Crystal  System  Functional  Remark  Segregation energy relative to the equivalent site in bulk NiSi (negative if bound), most stable site [eV]
Ni on the Si site at the (101) twin boundary in MnP-type NiSi  solute coverage 0.99 atoms/nm²  DFT (PBEsol)  not checked against measurements; a lower structure may exist  -0.11